Simulation summary

| crystal | space group | system | theory | remark | local moment on the C atom (charge -1, in its PAW sphere) [μB] |
|---|---|---|---|---|---|
| ordered ZnSe0.25S0.75 | P-43m | carbon at the sulfur position, chemically ordered alloy | r²SCAN | the spin is unsure | 0.32 |